DFT results

Task: estimate the transition-state theory on rev-vdW-DF2//r2SCAN+rVV10 (no better than guessing on published processes) result for the initial uptake of MoOCl4 with no inhibitor on bare Mo(110) vs. hydroxylated monoclinic ZrO2(-111) (4.5 bridging OH nm⁻²) (under 10 Pa of precursor) (remark: this method missed its lab check on sticking probabilities; first steps on ideal surfaces, not a film's selectivity; this approach missed its lab check on selectivity; uptake on Mo(110) may be too high).
Answer: lg of the substrate-to-substrate uptake rate ratio, Mo(110) divided by ZrO2, T = 250 °C 0.0, lg of the substrate-to-substrate uptake rate ratio, Mo(110) divided by ZrO2, T = 400 °C 0.0 and lg of the substrate-to-substrate uptake rate ratio, Mo(110) divided by ZrO2, T = 550 °C 0.0